DFT results

compound; system; functional; remark; C_Q(¹⁷O) [MHz]; quadrupole asymmetry parameter η
amorphous InGaZnO4 generated with a cooling rate of 270 K/ps; "O atom (bonded to 2 Ga and 2 Zn; 3.95 Å from the defect) at an O vacancy (charge 0; the missing O was bonded to 2 In, 1 Ga and 1 Zn; nearest metals Zn at 1.8 Å, In at 1.9 Å, In at 2.7 Å, Ga at 3.3 Å and Ga at 3.5 Å)"; DFT (r2SCAN); "such values missed their lab check; a learned potential made the glass; includes a lasting rearrangement of the glass; the sign means little, as η is near 1"; 2.81; 0.91